Calculated properties

1. NiAl5 in C2/m, +3% biaxial strain in the (001) plane: GGA-PBEsol density of states within about 0.2 eV of the Fermi level 0.406 states/eV per atom, mean in-plane stress, positive in tension 3.971 GPa